First-principles data

Crystal & Space group & System & Theory & Remark & Result \\
\hline
cubic SrPdSi & P2$_1$3, no. 198 & Ag on the Pd site, 1 in 16 & r2SCAN meta-GGA & - & electronic density of states near the Fermi level (within about 0.4 eV) 0.299 states/eV per atom \\
rhombohedral LiBa$_2$RuO$_6$ & R$\bar{3}$m, no. 166 & Mg on the Li site, 1 in 4 & r2SCAN meta-GGA & - & a-axis length 5.721 angstrom; c-axis lattice parameter 28.09 angstrom; average distance from the impurity site to the 6 nearest atoms 2.066 angstrom; atomic volume change ΔΩ/Ω$_0$ 0.819 % \\
monoclinic Hf$_4$Zr$_4$CN & C2/m, no. 12 & - & DFT (PBEsol) & - & calculated density 10.04 g/cm^3; average distance from each atom to its closest neighbor 2.604 angstrom; a-axis length 21.44 angstrom; unit cell dimension b 3.194 angstrom; c-axis lattice parameter 5.522 angstrom; conventional-cell β 104.9 degrees \\
YMn3Al4O12 & Im-3 & - & PBEsol+SOC & not the ground state & largest local magnetic moment (spin contribution) 3.645 Bohr magnetons; max. abs. orbital moment on a single atom 0.023 Bohr magnetons \\